Calculations on a film of Cu(111) on ZnF2(110) with r2SCAN+rVV10 with HSE06 band edges (remark: this method failed a lab check: a barrier's change between two metals on one substrate) yield a Schottky barrier to the conduction band of 1.61 eV and a Schottky barrier to the valence band of 4.54 eV.

Calculations on an Au(111)/Sr-ended orthorhombic perovskite-type SrZrO3(010) stack with r2SCAN+rVV10 (remark: this method failed a lab check: a work of adhesion's change between two substrates) yield an interface separation energy of 0.80 J/m², a min(W_sep, 2γ_metal) of 0.80 J/m² and a wetting angle of 110 degrees.

Calculations on the interface of Zn0.5Cd0.5Se0.75Te0.25 with Hg0.25Zn0.5625Cd0.1875Se, (001) orientation, at the in-plane lattice constant of InP with HSE06 + SOC yield an electron barrier from Zn0.5Cd0.5Se0.75Te0.25 into Hg0.25Zn0.5625Cd0.1875Se of -0.397 eV, a hole barrier from Zn0.5Cd0.5Se0.75Te0.25 into Hg0.25Zn0.5625Cd0.1875Se of 0.236 eV, a theoretical band gap of Zn0.5Cd0.5Se0.75Te0.25 of 1.446 eV and a theoretical band gap of Hg0.25Zn0.5625Cd0.1875Se of 1.285 eV.

With r2SCAN+rVV10, we obtain for SrGa4(112) on top of GdInO3(10-10) a minimum atom–atom distance between film and substrate of 1.99 Å and an interface dipole of 0.65 eV.